La2YTi2N6 (lanthanum yttrium titanium nitride) [I4/mmm] by r2SCAN => theoretical density 5.94 g cm⁻³, E_compound − E_competing phases 38 meV per atom, crystal binding energy relative to isolated atoms 6.21 eV per atom, total density of states (TDOS) at EF 0.26 per eV per atom
Y4Sc5Zr2Rh9B16 [R-3m] by r2SCAN => theoretical density 6.78 g cm⁻³, E_compound − E_competing phases 43 meV per atom, crystal binding energy relative to isolated atoms 6.30 eV per atom, total density of states (TDOS) at EF 0.38 per eV per atom
Au5Ge3F [P1] by r2SCAN => theoretical density 11.66 g cm⁻³, E_compound − E_competing phases 60 meV per atom, crystal binding energy relative to isolated atoms 3.60 eV per atom, total density of states (TDOS) at EF 0.18 per eV per atom
Mg2MnAl3 intermetallic [R-3m] by r2SCAN => theoretical density 2.96 g cm⁻³, E_compound − E_competing phases 11 meV per atom, crystal binding energy relative to isolated atoms 3.04 eV per atom, total density of states (TDOS) at EF 0.39 per eV per atom
FeYGeSi [Cmcm] by r2SCAN => theoretical density 5.82 g cm⁻³, E_compound − E_competing phases 107 meV per atom, crystal binding energy relative to isolated atoms 4.86 eV per atom, total density of states (TDOS) at EF 0.21 per eV per atom
Bi2CoO5 [Cmc21] by r2SCAN+U+rVV10 => theoretical density 8.06 g cm⁻³, E_compound − E_competing phases 106 meV per atom
In2Si (indium silicide) [Cmcm] by r2SCAN => theoretical density 5.24 g cm⁻³, E_compound − E_competing phases 156 meV per atom, crystal binding energy relative to isolated atoms 3.00 eV per atom, total density of states (TDOS) at EF 0.41 per eV per atom
CuGe2Sb2 [P3] by r2SCAN+rVV10 => theoretical density 6.28 g cm⁻³, E_compound − E_competing phases 49 meV per atom, crystal binding energy relative to isolated atoms 3.52 eV per atom, total density of states (TDOS) at EF 0.15 per eV per atom
Li2Nb3O3 (lithium niobium oxide) [C2/m] by r2SCAN => theoretical density 5.84 g cm⁻³, crystal binding energy relative to isolated atoms 5.78 eV per atom, total density of states (TDOS) at EF 0.203 per eV per atom
TaV4CoGa4 intermetallic [P4/m] by r2SCAN => theoretical density 8.47 g cm⁻³, E_compound − E_competing phases 96 meV per atom, crystal binding energy relative to isolated atoms 4.49 eV per atom, total density of states (TDOS) at EF 0.41 per eV per atom
Ti4Ru3Cu3 intermetallic [P2_1/m] by r2SCAN => theoretical density 8.31 g cm⁻³, E_compound − E_competing phases 9 meV per atom, crystal binding energy relative to isolated atoms 5.47 eV per atom, total density of states (TDOS) at EF 0.39 per eV per atom
Cu2NiO3 (copper nickel oxide) [P-1] by r2SCAN+U => theoretical density 6.66 g cm⁻³, E_compound − E_competing phases 55 meV per atom